Ga_Al–Cuᵢ in sapphire (aluminum(III) oxide) (charge 0, spin 1/2, about C3 symmetry, nucleus: O with 3 Al at 1.80 to 1.90 Å and 1 Cu at 2.16 Å, 2.31 Å from the atom with the most spin, mean of 3 alike) was studied in HSE (remark: this charge is never the stable one), where its PAW-sphere p spin population of the atom equals 0.082 electrons.
a single Na adatom on Si(100)-(2×1), with one OH and one H on each dimer, and every OH on the same side of the row was studied in HSE06//r2SCAN+rVV10 (remark: the same calculation in r2SCAN+rVV10 missed its lab check on barriers; may depend on the cell and k-mesh), where its E_a for hopping along the fast-diffusion direction equals 0.406 eV and its adatom migration barrier for hopping in the second most favorable direction equals 0.834 eV.
Within ωB97M-V/SMD//B3LYP-D4, the 2nd TS of W-O scission in WO₃ wet etching (etchant NH₃, water solvent, cluster model WO₂(OH)-OWO₂OH) (3 further explicit waters, etchant at 1 mol/L, a path on which the metal first binds the new group; at this point: W-O breaks) is found to have a Wiberg bond order between the central W and the leaving O of 0.06 and an IAO atomic charge on the departing O atom of -0.72 e.
Within r²SCAN, Ge diffusion in bulk hcp Ru (remark: this method missed its lab check) is found to have a total activation energy for diffusion of 4.45 eV.
Within r2SCAN+rVV10, an O atom (in CO; bonded to C; one of 2 alike) of the adsorbed product of the step Co(C5H5)(CO)* → Co(C5H5)* + CO* (earlier: CoCp(CO)2 dissociates at its bond to CO) on bare Pt(111) (coverage 0.94 per nm²) (remark: the program warned about the relaxation's electronic state; the product may have lower forms) is found to have an O-C bond distance of 1.19 Å and a vertical position with respect to the top non-H surface atom prior to adsorption of 2.6 Å.
The etch step (*NH)2(*O)SiF + HF(g) → (*NH)(*O)SiF2 + *NH2 (HF breaking the Si-N back bond, with a neighbouring group of the surface as the proton's relay) on amorphous Si2N2O with 1.7 NH2, 3.4 OH and 3.4 NH per nm² (at a site where one Si atom starts bonded to F at 1.59, O at 1.64, N at 1.69, N at 1.71 Å, 1.18 nm² cell) was studied in r2SCAN+rVV10 (remark: one patch of a glass that a learned potential made; one site of one small amorphous model; the surface is metastable, as it has a lower form), where its zero-point energy contribution to the activation energy from the adsorbed state equals 0.09 eV, its ZPVE correction to the saddle-point energy relative to isolated reactants equals 0.14 eV and its zero-point vibrational energy correction to the adsorption energy before reaction equals 0.06 eV.
Within HSE, V_N–Hᵢ in beta-trisilicon tetranitride (on the N site with 3 Si neighbours at a mean 1.74 Å, net spin 1 μB at charge -1 and 0 μB at charge -2, in a metastable form at charge -2) (remark: one charge is never the lowest (negative U); such energies were too low in their lab check) is found to have a vertical emission energy for radiative capture of an electron by the defect in charge state -1 of 0.70 eV, a vertical optical ionization energy, electron to the conduction band, initial charge state -2 of 2.86 eV, a vertical luminescence energy for valence-band hole capture, initial defect charge -2 of 2.91 eV and a vertical optical ionization energy, hole to the valence band, initial charge state -1 of 5.06 eV.
Within PBEsol on r2SCAN geometries, the Cdᵢ defect in hexagonal Ti₅Si₃ (pentatitanium trisilicide) (space group P6₃/mcm) (remark: not checked against measurements; it pushes an atom of Si off its site) is found to have an E_sol(Cd) vs. bulk Cd of 2.27 eV.
Within LAK on r2SCAN geometries, a Ga atom (bonded to 4 O; 3.85 Å from the defect) at interstitial H (charge -1; as a hydroxyl; nearest metals Ga at 2.4 Å, Ga at 2.5 Å, Ga at 2.7 Å, Ga at 3.3 Å and Ga at 3.3 Å) in non-crystalline Ga₂O₃ (remark: such values missed their lab check; a learned potential made the glass; metals trap two of the electrons; includes a lasting rearrangement of the glass) is found to have a ⁷¹Ga C_Q of 13.2 MHz.
The Co_Mo defect in 2H-molybdenum(IV) selenide (space group P6₃/mmc) (in the growth that favours it most, with chemical potentials relative to the elements of -0.26 eV for Co and -1.39 eV for Mo) was studied in r2SCAN+rVV10 with HSE06 band edges (remark: not checked against measurements), where its charge-state +1 formation energy (E_F at the VB maximum) equals 2.14 eV, its charge-state 0 formation energy (E_F at the VB maximum) equals 2.40 eV, its charge-state -1 formation energy (E_F at the VB maximum) equals 3.08 eV, its charge-state -2 formation energy (E_F at the VB maximum) equals 4.15 eV and its defect formation energy at mid-gap equals 2.39 eV.
The etch step (*C)2Si(OH)2 + H2O(g) → (*C)Si(OH)3 + *CH (H2O breaking the Si-C back bond; once the site has reacted with 1 H2O) on hydrogen-terminated 4H-SiC(0001) with one Si-H bond per top-layer Si atom (0.98 nm² cell) was studied in transition-state theory on r2SCAN+rVV10 (remark: this method missed its lab check on barriers; on the hexagonally stacked one of this polytype's two terraces), where its log base 10 of the number of barrier crossings per second per open site from the gas at 25 °C and 1 Torr equals -29.4, its log base 10 of the number of barrier crossings per second per open site from the gas at 250 °C and 1 Torr equals -16.2, its log base 10 of the number of barrier crossings per second per open site from the gas at 600 °C and 1 Torr equals -9.1, its base-10 logarithm of the first-order rate constant in s⁻¹ for reaction of the adsorbed reactant at 25 °C equals -25.7, its base-10 logarithm of the first-order rate constant in s⁻¹ for reaction of the adsorbed reactant at 250 °C equals -10.0 and its base-10 logarithm of the first-order rate constant in s⁻¹ for reaction of the adsorbed reactant at 600 °C equals -1.6.
A Ga atom (bonded to 4 O; 3.61 Å from the defect) at an O vacancy holding one H (charge +1; as H on metal; the missing O was bonded to 4 Zn; nearest metals Zn at 1.9 Å, Zn at 2.0 Å, Zn at 2.0 Å, Zn at 2.4 Å and Zn at 3.1 Å) in amorphous Ga-Zn oxide (Ga:Zn = 1:5) was studied in HSE06 on r2SCAN geometries (remark: such values missed their lab check; a learned potential made the glass), where its ⁷¹Ga C_Q equals -13.9 MHz.
Within optB86b-vdW on r2SCAN geometries, Hf in solid solution in orthorhombic Mo₂C (molybdenum hemicarbide) (space group Pbcn) (rich limits set by the pure elements or spontaneous vacancies, ignoring other compounds) (remark: the same calculation in r2SCAN missed its lab check) is found to have an equilibrium activation energy for diffusion by the Mo vacancy mechanism, relative to its most stable site (Mo-rich limit) of 5.35 eV and a C-rich equilibrium activation enthalpy of diffusion via V_Mo, with its most stable site as the zero of energy of 5.07 eV.
the reaction Al(CH2CHCH2)(C2H5)2* → Al(C2H5)2* + CH2CHCH2* on Al-terminated NiAl(100) was studied in rev-vdW-DF2 (remark: this method missed its lab check), where its activation energy (E_a) relative to the adsorbed reactant state equals 0.07 eV and its transition-state energy relative to the gas-phase reactant equals -2.71 eV.
Within r²SCAN, interstitial Ru in amorphous TiSi₂O₆ (charge -1, mean over cells' lowest sites) (remark: a learned potential made the glass) is found to have a Bader charge on the Ru atom of 0.23 e and a total magnetic moment of 1 μ_B.
a Si vacancy near the interface of Al2O3 on 4H-SiC(0001) (4.0 Å into the 4H-SiC from interface 2, the C face, (000-1), of 4H-SiC against Al2O3, at a site bonded to 4 C) was studied in HISS (remark: one site in one model; a metastable level in HSE06; the defect moves or rebonds away from this site; the same calculation in HSE06 missed its lab check), where its (+2/+1) charge transition level above the VBM of 4H-SiC equals 1.58 eV.